Simulation summary

r2SCAN gives an O atom (bonded to 2 In, 1 Ga and 1 Zn; 2.98 Å from the defect) at an O vacancy holding one H (charge +1; as H on metal; the missing O was bonded to 3 In and 1 Ga; nearest metals Ga at 1.9 Å, In at 2.3 Å, In at 2.5 Å, In at 2.8 Å and In at 3.5 Å) in amorphous 10:1:1 indium-gallium-zinc oxide (remark: such values missed their lab check; a learned potential made the glass) a quadrupole coupling C_Q of ¹⁷O of 3.18 MHz and a field-gradient asymmetry η of 0.43.
r2SCAN with semicore states predicts that an O atom (bonded to 2 In and 3 Zn at 2.05 to 2.44 Å) in amorphous In-Zn oxide (In:Zn = 1:5) (defect-free, quenched sample 5) (remark: such values missed their lab check; a learned potential made the glass) has a quadrupole coupling C_Q of ¹⁷O of -1.31 MHz.
LAK on r2SCAN geometries predicts that an O atom (of a hydroxyl; neighbours Ga at 1.87 Å (which has 4 O), In at 2.17 Å (5 O); H at 0.996 Å; 1.0 Å from the defect) at an O vacancy holding two H (charge +2; as one H on metal and a hydroxyl; the missing O was bonded to 1 Ga and 3 Zn; nearest metals Zn at 1.9 Å, Zn at 2.0 Å, Zn at 2.3 Å, Ga at 3.1 Å and Zn at 3.4 Å) in amorphous 2:1:3 indium-gallium-zinc oxide (remark: such values missed their lab check; a learned potential made the glass; the sign means little, as η is near 1) has a quadrupole coupling C_Q of ¹⁷O of -4.24 MHz and a field-gradient asymmetry η of 0.78.
r2SCAN predicts that an O atom (bonded to 1 Ga and 2 Zn; 3.75 Å from the defect) at an O vacancy (charge +2; the missing O was bonded to 3 Zn; nearest metals Zn at 2.1 Å, Zn at 2.7 Å, Zn at 2.7 Å, Ga at 3.2 Å and Zn at 3.3 Å) in amorphous Ga-Zn-O with Ga:Zn = 1:2 (remark: such values missed their lab check; a learned potential made the glass; includes a lasting rearrangement of the glass) has a quadrupole coupling C_Q of ¹⁷O of 4.83 MHz and a field-gradient asymmetry η of 0.81.
r2SCAN predicts that an O atom (bonded to 2 In and 2 Ga; 2.84 Å from the defect) at an O vacancy holding one H (charge -1; as H on metal; the missing O was bonded to 3 In and 1 Ga; nearest metals In at 1.9 Å, Ga at 2.1 Å, In at 2.1 Å, In at 2.6 Å and In at 3.3 Å) in amorphous In-Ga oxide (In:Ga = 2:1) (remark: such values missed their lab check; a learned potential made the glass; the structure isn't a minimum in HSE06; it may ionize in a larger cell; metals trap two of the electrons, and in HSE06 such forms are almost never as stable as charge +1) has a quadrupole coupling C_Q of ¹⁷O of 2.36 MHz and a field-gradient asymmetry η of 0.08.
r2SCAN with semicore states gives an O atom (bonded to 3 In and 1 Ga at 1.89 to 2.33 Å) in amorphous In-Ga-O with In:Ga = 1:5 (defect-free, quenched sample 7) (remark: such values missed their lab check; a learned potential made the glass) a quadrupole coupling C_Q of ¹⁷O of -2.19 MHz.
r2SCAN with semicore states gives an O atom (bonded to 2 Ga and 1 Zn at 1.86 to 2.08 Å) in amorphous 1:4:1 indium-gallium-zinc oxide (defect-free, quenched sample 3) (remark: such values missed their lab check; a learned potential made the glass) a quadrupole coupling C_Q of ¹⁷O of 4.83 MHz.
r2SCAN with semicore states gives an O atom (bonded to 3 Ga and 1 Zn at 1.91 to 2.39 Å) in amorphous Ga-Zn-O with Ga:Zn = 5:1 (defect-free, quenched sample 7) (remark: such values missed their lab check; a learned potential made the glass) a quadrupole coupling C_Q of ¹⁷O of 2.84 MHz.
HSE06 on r2SCAN geometries gives an O atom (bonded to 2 In and 1 Ga; 2.63 Å from the defect) at interstitial H (charge -1; as H on metal; nearest metals Ga at 1.8 Å, In at 2.0 Å, In at 2.1 Å, Ga at 3.0 Å and Ga at 3.6 Å) in amorphous In-Ga-O with In:Ga = 1:2 (remark: such values missed their lab check; a learned potential made the glass; usually not the lowest form at this charge) a quadrupole coupling C_Q of ¹⁷O of 6.20 MHz.
HSE06 on r2SCAN geometries gives an O atom (bonded to 1 In, 1 Ga and 1 Zn; 2.71 Å from the defect) at an O vacancy holding one H (charge -1; as H on metal; the missing O was bonded to 2 In and 2 Ga; nearest metals Ga at 1.6 Å, In at 2.1 Å, Ga at 2.2 Å, In at 2.8 Å and Zn at 3.4 Å) in amorphous 3:2:1 indium-gallium-zinc oxide (remark: such values missed their lab check; a learned potential made the glass; it may ionize in a larger cell; metals trap two of the electrons, and in HSE06 such forms are almost never as stable as charge +1) a quadrupole coupling C_Q of ¹⁷O of 6.22 MHz.
r2SCAN predicts that an O atom (bonded to 1 Ga and 2 Zn; 2.72 Å from the defect) at an O vacancy holding one H (charge -1; as H on metal; the missing O was bonded to 2 Ga and 1 Zn; nearest metals Ga at 1.8 Å, Ga at 1.8 Å, Zn at 2.4 Å, Zn at 3.0 Å and Zn at 3.3 Å) in amorphous Ga-Zn-O with Ga:Zn = 1:1 (remark: such values missed their lab check; a learned potential made the glass; metals trap two of the electrons) has a quadrupole coupling C_Q of ¹⁷O of 5.28 MHz and a field-gradient asymmetry η of 0.39.
r2SCAN with semicore states predicts that an O atom (bonded to 2 In and 2 Zn at 1.99 to 2.16 Å) in amorphous 1:3:6 indium-gallium-zinc oxide (defect-free, quenched sample 8) (remark: such values missed their lab check; a learned potential made the glass) has a quadrupole coupling C_Q of ¹⁷O of -1.73 MHz.
HSE06 on r2SCAN geometries predicts that an O atom (bonded to 2 In and 2 Zn; 3.65 Å from the defect) at an O vacancy holding two H (charge 0; as two H on metals; the missing O was bonded to 3 In and 1 Ga; nearest metals Ga at 1.9 Å, In at 2.3 Å, In at 2.4 Å, In at 2.8 Å and Zn at 3.3 Å) in amorphous InGaZnO4 of low density (5.53 g/cm³) (remark: such values missed their lab check; a learned potential made the glass; includes a lasting rearrangement of the glass) has a quadrupole coupling C_Q of ¹⁷O of -2.11 MHz.
HSE06 on r2SCAN geometries gives an O atom (bonded to 4 Zn; 3.93 Å from the defect) at interstitial H (charge +1; as a hydroxyl; nearest metals Zn at 2.4 Å, Ga at 2.5 Å, Zn at 2.6 Å, Ga at 2.6 Å and Zn at 2.8 Å) in amorphous Ga-Zn-O with Ga:Zn = 1:5 (remark: such values missed their lab check; a learned potential made the glass) a quadrupole coupling C_Q of ¹⁷O of 1.85 MHz.
LAK on r2SCAN geometries gives an O atom (bonded to 4 In at 2.09 to 2.34 Å) in amorphous In-Ga-O with In:Ga = 3:1 (defect-free, quenched sample 6) (remark: such values missed their lab check; a learned potential made the glass) a quadrupole coupling C_Q of ¹⁷O of 2.47 MHz.
LAK on r2SCAN geometries gives an O atom (bonded to 3 In and 1 Zn; 3.16 Å from the defect) at interstitial H (charge +1; as a hydroxyl; nearest metals Zn at 2.4 Å, Zn at 2.4 Å, In at 2.7 Å, In at 2.9 Å and Ga at 3.0 Å) in amorphous 3:1:1 indium-gallium-zinc oxide (remark: such values missed their lab check; a learned potential made the glass) a quadrupole coupling C_Q of ¹⁷O of -1.45 MHz.
LAK on r2SCAN geometries predicts that an O atom (bonded to 2 In and 2 Zn; 3.59 Å from the defect) at an O vacancy (charge 0; the missing O was bonded to 2 In and 1 Zn; nearest metals In at 1.2 Å, In at 2.1 Å, Zn at 2.2 Å, Zn at 3.1 Å and In at 3.4 Å) in amorphous In-Zn-O with In:Zn = 5:1 (remark: such values missed their lab check; a learned potential made the glass) has a quadrupole coupling C_Q of ¹⁷O of 2.32 MHz.
HSE06 on r2SCAN geometries predicts that an O atom (bonded to 2 Ga and 1 Zn; 3.19 Å from the defect) at an O vacancy (charge +2; the missing O was bonded to 2 Ga and 1 Zn; nearest metals Ga at 1.7 Å, Ga at 2.3 Å, Zn at 2.5 Å, Ga at 3.4 Å and Zn at 3.7 Å) in amorphous 2:3:1 indium-gallium-zinc oxide (remark: such values missed their lab check; a learned potential made the glass; includes a lasting rearrangement of the glass) has a quadrupole coupling C_Q of ¹⁷O of 6.03 MHz.
LAK on r2SCAN geometries gives an O atom (bonded to 1 In and 2 Zn; to 2 In and 2 Zn without the defect; 3.45 Å from the defect) at an O vacancy with one H 3.7 Å away (charge -1; as H on metal; the missing O was bonded to 1 In and 2 Zn; the metals nearest to the vacant site are Zn at 1.7 Å, In at 1.8 Å, Zn at 1.8 Å, Zn at 3.0 Å and In at 3.4 Å) in amorphous In-Zn-O with In:Zn = 2:1 (remark: such values missed their lab check; a learned potential made the glass; it may ionize in a larger cell; metals trap two of the electrons, and in HSE06 such forms are almost never as stable as charge +1) a quadrupole coupling C_Q of ¹⁷O of 4.98 MHz.
r2SCAN with semicore states predicts that an O atom (bonded to 1 In and 3 Zn at 1.91 to 2.10 Å) in amorphous 1:1:4 indium-gallium-zinc oxide (defect-free, quenched sample 6) (remark: such values missed their lab check; a learned potential made the glass) has a quadrupole coupling C_Q of ¹⁷O of 3.53 MHz.
LAK on r2SCAN geometries gives an O atom (bonded to 3 Ga at 1.87 to 1.91 Å) (the lower in coupling of 2 such) in amorphous Ga₂O₃ (defect-free, quenched sample 7) (remark: such values missed their lab check; a learned potential made the glass) a quadrupole coupling C_Q of ¹⁷O of 5.88 MHz.
HSE06 on r2SCAN geometries gives an O atom (bonded to 1 In, 1 Ga and 2 Zn; 3.12 Å from the defect) at interstitial H (charge -1; as H on metal; nearest metals In at 2.0 Å, In at 2.0 Å, Zn at 2.6 Å, Zn at 3.0 Å and Ga at 3.2 Å) in amorphous 5:1:3 indium-gallium-zinc oxide (remark: such values missed their lab check; a learned potential made the glass; usually not the lowest form at this charge) a quadrupole coupling C_Q of ¹⁷O of -2.56 MHz.
r2SCAN predicts that an O atom (bonded to 1 In, 1 Ga and 2 Zn; 3.69 Å from the defect) at interstitial H (charge +1; as a hydroxyl; nearest metals In at 2.7 Å, In at 2.8 Å, Zn at 2.9 Å, Zn at 2.9 Å and Ga at 3.1 Å) in amorphous 1:1:2 indium-gallium-zinc oxide (remark: such values missed their lab check; a learned potential made the glass) has a quadrupole coupling C_Q of ¹⁷O of 1.99 MHz and a field-gradient asymmetry η of 0.65.
LAK on r2SCAN geometries gives an O atom (bonded to 1 In, 1 Ga and 2 Zn at 1.88 to 2.39 Å) in amorphous 4:1:1 indium-gallium-zinc oxide (defect-free, quenched sample 7) (remark: such values missed their lab check; a learned potential made the glass) a quadrupole coupling C_Q of ¹⁷O of 2.40 MHz.